DFT results

Task: estimate the r2SCAN meta-GGA result for a neutral B monovacancy (site 3 of 3) in AlB₂P₃ (No. 25) (48-atom simulation cell).
Answer: mean outward relaxation of the nearest neighbours around the defect -0.045 angstrom and largest displacement magnitude among host-lattice atoms 0.195 angstrom

Q: What does GFN1-xTB (tight binding) give for B₄P₃As (No. 156)?
A: The calculated maximum bandgap in the neighbourhood of the Fermi energy is 2.403 eV and the calculated energy gap between occupied and unoccupied states is 2.403 eV.

Q: What does DFT (PBEsol) give for Mg₁₅PdC₈ (No. 216)?
A: The calculated maximum bandgap in the neighbourhood of the Fermi energy is 1.002 eV and the calculated energy gap between occupied and unoccupied states is 0.000 eV.

Task: estimate the r2SCAN meta-GGA result for the (001) surface of rock-salt ThN (Fm-3m) (15.4 Å film).
Answer: surface energy σ 1.26 J m-2

Q: What does DFT (PBEsol) give for Ba2IrO3 (Immm)?
A: The density of states N(E) averaged over approximately E_F ± 0.2 eV is 0.256 states/eV per atom, the Voigt–Reuss–Hill shear modulus is 52.71 GPa, the Young's modulus (Voigt–Reuss–Hill average) is 136.7 GPa, the ν_H is 0.297, the polycrystalline longitudinal sound velocity is 4.656 km/s and the polycrystalline shear wave velocity is 2.503 km/s.

Q: What does LAK give for a neutral O monovacancy (site 1 of 4) in SnGeSi₂O₈ (No. 3) (24-atom cell, chemical potentials of the pure elements) (remark: doubtful: it includes the strain energy of another functional's geometry)?
A: The E_form is 5.01 eV.

Q: What does PET-MAD-S 1.6 (machine-learned potential) give for Sr₄HgPb₂ (No. 166)?
A: The minimum optical phonon frequency ω_min at the Γ point (imaginary modes negative) is 39.68 cm⁻¹.

Q: What does HSE06 hybrid DFT give for Mg2LaPd (Cmcm)?
A: The density of states N(E) averaged over approximately E_F ± 0.2 eV is 0.477 states/eV per atom.

Q: What does r2SCAN meta-GGA give for Zr substituting for Ga (2-fold site) in FeGa₃ (No. 136) (1/24 substitution) (remark: doubtful)?
A: The energy of substitution is 0.32 eV.

Q: What does r2SCAN meta-GGA give for the (110) surface of HfZr2NbN4 (P4/mmm) (9.0 Å film)?
A: The workfunction is 2.27 eV.

Q: What does HSE06 hybrid DFT give for the (001) Ti₃CuAl₂ surface (No. 10) (thickness t = 6.8 Å)?
A: The workfunction is 4.18 eV.

Q: What does DFT (PBEsol) give for the (001) LaNiAu₂ surface (No. 63) (thickness t = 3.7 Å)?
A: The surface energy σ is 1.44 J m-2.

Q: What does DFT (PBEsol) give for Au substituting for Ag in Ag₄Al (No. 12) (1/24 substitution)?
A: The density of states N(E) averaged over approximately E_F ± 0.4 eV is 0.281 states/eV per atom.

Q: What does r2SCAN meta-GGA give for Mg substituting for Na in double perovskite NaLa₂RuO₆ (1/4 substitution) (remark: not the ground state)?
A: The energy of substitution is -2.00 eV.

Task: estimate the optPBE-vdW result for Hf2Zr2Ta3NbSn4 (C2) (remark: doubtful: the cell and its end members may not have kept one structure).
Answer: ΔH_mix relative to HfZrNb₂Sn₂ (I4mm) and HfZrTa₂Sn₂ (I4mm) -0.045 meV per atom

Q: What does HSE06 hybrid DFT give for AgGeSiP₃ (No. 8) (remark: doubtful)?
A: The calculated bandgap energy is 0.34 eV.

Task: estimate the WC result for a (110) film of PdCu4Zn5 (about 8 Å thick, with Cd for the outermost Zn).
Answer: calculated bandgap energy 0.00 eV

Q: What does HSE06 hybrid DFT give for Bi substituting for Sb in Pd₂InSb (No. 187) (1/8 substitution)?
A: The density of states N(E) averaged over approximately E_F ± 0.4 eV is 0.403 states/eV per atom.

Task: estimate the EV93 result for the (101) Co₂NiAl₃ surface (No. 123) (thickness t = 10.7 Å).
Answer: workfunction 3.70 eV

Q: What does SevenNet-0 (machine-learned potential) give for Sn₄SbP₂ (No. 166)?
A: The formation energy per atom is 0.02 eV/atom.

Task: estimate the MACE-MPA-0 (machine-learned potential) result for Ti₅RuFe₄ (No. 123) (remark: without LO-TO splitting).
Answer: highest-frequency Γ mode without LO–TO splitting 343 cm⁻¹

Task: estimate the HSE12 result for BeHg6Te7 (R3).
Answer: calculated maximum bandgap in the neighbourhood of the Fermi energy 0.823 eV and calculated energy gap between occupied and unoccupied states 0.823 eV

Q: What does DFT (PBEsol) give for Cd4ZnS5 (R3m)?
A: The minimum optical phonon frequency ω_min at the Γ point (imaginary modes negative) is 30.04 cm⁻¹.

Task: estimate the r2SCAN meta-GGA result for the (100) CuIn₂AsSe₂ surface (No. 119) (thickness t = 4.2 Å).
Answer: electron affinity (EA) 4.14 eV

Q: What does DFT-LDA give for As substituting for N (site 1 of 3) in Mg₂TiSiN₄ (No. 31) (1/16 substitution) (remark: doubtful: it includes the strain energy of another functional's geometry)?
A: The energy of substitution is 4.52 eV.

Q: What does r2SCAN+rVV10 give for the (100) Sb₄Se₃Te₃ surface (No. 71) (thickness t = 8.5 Å)?
A: The calculated bandgap energy is 0.00 eV.
In the lab, bulk Sb2Se1.5Te1.5 (alloy) shows an optical gap of 0.09 eV (optical properties).

Task: estimate the BEEF-vdW result for a neutral Pd-on-Ni antisite (site 2 of 7) in CoPdNi10 (Imm2) (36-atom cell).
Answer: density of states N(E) averaged over approximately E_F ± 0.4 eV 1.489 states/eV per atom, spin polarization around the Fermi energy -71.32 %, total magnetization of the cell 24.47 Bohr magnetons and highest spin moment of any atom 1.787 Bohr magnetons

Q: What does DFT-LDA give for the (010) Pt₄CuSn surface (No. 12) (thickness t = 9.4 Å) (remark: doubtful: it includes the strain energy of another functional's geometry)?
A: The surface energy σ is 2.46 J m-2.

Task: estimate the DFT-LDA result for a neutral Ta monovacancy (site 1 of 3) in Ta₅Nb₇ (No. 65) (24-atom cell, Nb-rich growth conditions) (remark: doubtful: it includes the strain energy of another functional's geometry).
Answer: E_form 3.51 eV

Task: estimate the r2SCAN meta-GGA result for the (001) Ni₄CuSe₈ surface (No. 216) (thickness t = 14.8 Å).
Answer: nearest-neighbor distance averaged over all atoms 2.356 angstrom, height difference between the highest and lowest nuclei in the film 12.71 angstrom and shortest interatomic distance d_min 2.319 angstrom

Task: estimate the PET-OMat-S+D3(BJ) (machine-learned potential) result for Zn₄As₅P₃ (No. 1).
Answer: B_0 63 GPa

Q: What does SOGGA give for TaTiNi₁₀ (No. 12)?
A: The density of states N(E) averaged over approximately E_F ± 0.4 eV is 1.013 states/eV per atom and the ΔH_mix relative to TaNi₅ (Cmmm) and TiNi₅ (Cmmm) is -0.801 meV per atom.